DFT results

At the r2SCAN-D4/SMD//B3LYP-D4 level, the breaking of the silicon-silicon bond in SiH(OH)2-SiH3 (a molecular model of silicon) by HF under aqueous conditions (associative attack at 1 molar etchant, with 3 more water molecules included explicitly) (remark: this method missed its lab check) shows an overall free-energy barrier ΔG‡ (25 °C, largest climb from the reactants or any earlier minimum) of 64.4 kJ/mol and a decadic logarithm of the Eyring–Polanyi rate per bond in s⁻¹ at 25 °C with etchant at 1 mol dm⁻³ of 1.5. According to ωB97M-V/SMD//B3LYP-D4, the aqueous cleavage of the Si-H bond of Si(SiH3)3-H (a cluster model of silicon) by F⁻ with NH4⁺ (microsolvated by 3 additional H2O, c(preassociated etchant) = 1 mol/L, associative path) (remark: this method missed its lab check) has an overall free-energy barrier ΔG‡ (25 °C, largest climb from the reactants or any earlier minimum) of 100.5 kJ/mol and a log10(k_Eyring/s⁻¹) per bond at 25 °C with 1 mol/L pre-associated etchant of -4.8. At the PBE0-D3(BJ)/SMD//B3LYP-D4 level, the aqueous cleavage of the Si-C bond of Si(OH)F2-CH2SiH3 (a cluster model of SiC or SiCO) by water (3 further explicit waters, in pure water, an alternative to the lowest path found, associative path) (remark: this method missed its lab check) shows an overall free-energy barrier ΔG‡ (25 °C, largest climb from the reactants or any earlier minimum) of 159.5 kJ/mol. According to PBE0-D3(BJ)/SMD//B3LYP-D4, H3PO4-induced Si–N bond breaking in water at the Si(OH)-NH vertex of a Si4(NH)6 cage that represents silicon nitride and carries H at its remaining vertices (associative attack at 1 molar etchant, with 3 more water molecules included explicitly) (remark: this method missed its lab check; ωB97M-V's Si-N barriers are far below those from measured etch rates) has an overall free-energy barrier ΔG‡ (25 °C, largest climb from the reactants or any earlier minimum) of 20.3 kJ/mol and a decadic logarithm of the Eyring–Polanyi rate per bond in s⁻¹ at 25 °C with etchant at 1 mol dm⁻³ of 9.2. According to r2SCAN-D4/SMD//B3LYP-D4, Ge–Ge scission by HF in aqueous media (germanium modeled as the GeH2(OH)–GeH3 cluster) (associative attack at 1 molar etchant, with 3 more water molecules included explicitly) (remark: this method missed its lab check; ωB97M-V's barriers for Ge and SiGe are far above those from measured etch rates) has an overall free-energy barrier ΔG‡ (25 °C, largest climb from the reactants or any earlier minimum) of 134.3 kJ/mol and a decadic logarithm of the Eyring–Polanyi rate per bond in s⁻¹ at 25 °C with etchant at 1 mol dm⁻³ of -10.7. At the LC-ωPBE-D3(BJ)/SMD//B3LYP-D4 level, the aqueous cleavage of the Si-N bond of Si(OH)3-N(SiH3)2 (a cluster model of silicon nitride) by water (helped by F⁻) (3 further explicit waters, etchant at 1 mol/L, direct path with no adduct) (remark: this method missed its lab check; ωB97M-V's Si-N barriers are far below those from measured etch rates) shows an overall free-energy barrier ΔG‡ (25 °C, largest climb from the reactants or any earlier minimum) of 98.2 kJ/mol and a decadic logarithm of the Eyring–Polanyi rate per bond in s⁻¹ at 25 °C with etchant at 1 mol dm⁻³ of -4.4. At the PBE0-D3(BJ)/SMD//B3LYP-D4 level, H3PO4-induced splitting of Si(OSiH3)2(OH)-OH (SiO2 model cluster) at its Si–O bond under aqueous conditions (associative attack at 1 molar etchant, with 3 more water molecules included explicitly) (remark: this method missed its lab check) shows an overall free-energy barrier ΔG‡ (25 °C, largest climb from the reactants or any earlier minimum) of 61.6 kJ/mol and a decadic logarithm of the Eyring–Polanyi rate per bond in s⁻¹ at 25 °C with etchant at 1 mol dm⁻³ of 2.0. According to ωB97M-V/SMD//B3LYP-D4, HCl-induced splitting of GeF3-OGe(OH)3 (GeO2 model cluster) at its Ge–O bond under aqueous conditions (microsolvated by 3 additional H2O, c(preassociated etchant) = 1 mol/L, associative path) (remark: this method missed its lab check) has an overall free-energy barrier ΔG‡ (25 °C, largest climb from the reactants or any earlier minimum) of 24.8 kJ/mol and a log10(k_Eyring/s⁻¹) per bond at 25 °C with 1 mol/L pre-associated etchant of 8.5.